{"compound": "Y₃IrNi₂Al₃", "space_group": "P6̄2m", "method": "PBEsol", "ΔE_f [eV atom⁻¹]": -0.68}
{"compound": "Co₂Ni₂InSnSb₂", "space_group": "Pmm2", "method": "SevenNet-0 (machine-learned potential)", "ΔE_f [eV atom⁻¹]": -0.14}
{"compound": "PuRuB₄", "space_group": "Cmmm", "method": "PET-OMat-S (machine-learned potential)", "remark": "not the ground state", "ΔE_f [eV atom⁻¹]": -0.55}
{"compound": "La3Sb2S", "space_group": "P-3m1", "method": "PET-OMat-S (machine-learned potential)", "ΔE_f [eV atom⁻¹]": -1.54}